[r²SCAN+rVV10] tetragonal CuBaTeF in P4/nmm: mass density = 6.40 g/cm³, cohesive energy Ec = 4.60 eV/atom
[Boltzmann equation in r²SCAN] tetragonal PtPd2S3 in P42/mmc, temperature: 300: r²SCAN-calculated mean κph at 300 K = 33.9 W/(m·K), κ_lat along the lowest-conductivity axis (T = 300 K, BTE, r²SCAN) = 18.51 W/(m·K), lattice thermal conductivity anisotropy ratio κ_max/κ_min at 300 K (BTE, r2SCAN) = 2.25, r2SCAN BTE mode-averaged phonon linewidth normalized by frequency at 300 K = 0.32 %, fraction of the phonon thermal conductivity carried by interband tunneling at 300 K (r2SCAN BTE) = 0.33 %
[DFT-HSE06] hexagonal NbKO2 in P63/mmc: net magnetic moment μ = 0.00 Bohr magnetons per atom
[r²SCAN's bands fitted to HSE06's (with spin-orbit coupling)] rhombohedral Bi2Sn2Sr7 in R-3m, temperature: 900, bands: hse06, carriers: holes, doping: 19: HSE06+SOC band gap of the bands used = 1.04 eV